DFT results

r2SCAN ΔSCF on r2SCAN+rVV10 geometries gives a Hf atom (in Cl3Hf; bonded to 3 Cl, and to 2 O of the surface) of the adsorbed product of the step O-H* + HfCl4 → O-HfCl3* + HCl on amorphous HfO$_2$ with 6.7 OH groups/nm² (coverage = 0.84/nm2) (remark: its lab check passed, but had no case like this; one small patch, and a learned potential made the glass; the product may have lower forms; less sure for a transition metal in a compound) a XPS chemical shift of Hf 4f7/2 from the substrate component of 0.69 eV, an initial-state Hf 4f7/2 chemical shift referenced to the substrate signal of 0.37 eV and a Hf 4f7/2 core-level shift from the substrate line (final-state part only) of 0.32 eV.